Calculated properties

crystal  symmetry  system  functional  result  lab value
LuWO4Cl  P-1, triclinic  -  r2SCAN  density 6.46 g/cm³; energy above competing phases -18 meV/atom; cohesive energy 6.37 eV/atom  -
(SF2)(N3S3F3)  P1, triclinic  -  r2SCAN+D4  density 2.17 g/cm³; energy above competing phases 402 meV/atom  -
Sc2PdPt2  Ama2, orthorhombic  -  r2SCAN  density 11.43 g/cm³; cohesive energy 5.83 eV/atom; states at Fermi level 0.474 per eV per atom  -
tin(IV) oxide  P42/nmc, tetragonal  -  optB86b-vdW  density 7.20 g/cm³  SnO2 (cassiterite, P42/mnm): density 6.992 g/cm³ (299 K, X-ray diffraction)
LiMn2Cr3O8  R3m, rhombohedral  -  r2SCAN+U  density 4.58 g/cm³; energy above competing phases 7 meV/atom  -
Cs3ReO5  Cmcm, orthorhombic  -  r2SCAN+rVV10  density 5.86 g/cm³; energy above competing phases -116 meV/atom; cohesive energy 4.76 eV/atom  -
thallium calcium chloride  Pnma, orthorhombic  -  r2SCAN+rVV10  density 4.10 g/cm³; energy above competing phases 8 meV/atom; cohesive energy 3.88 eV/atom  TlCaCl3 (phase not stated): density 3.77 g/cm³
RbTi2OTe2  P4/mmm, tetragonal  spin polarisation off  r2SCAN+rVV10  density 5.29 g/cm³; cohesive energy 4.77 eV/atom; states at Fermi level 0.273 per eV per atom  -
KNaHfO3  C2/c, monoclinic  -  r2SCAN  density 5.01 g/cm³; cohesive energy 5.55 eV/atom  -
Li9Fe5O14  P1  -  r2SCAN+U  density 3.13 g/cm³; energy above competing phases 94 meV/atom  -
lithium aluminum hexafluoride  R3, rhombohedral  -  r2SCAN  density 2.93 g/cm³; energy above competing phases -22 meV/atom; cohesive energy 4.83 eV/atom  -
Mn2TlSbTe  P4mm, tetragonal  -  r2SCAN  density 5.71 g/cm³; energy above competing phases 22 meV/atom; cohesive energy 2.99 eV/atom  -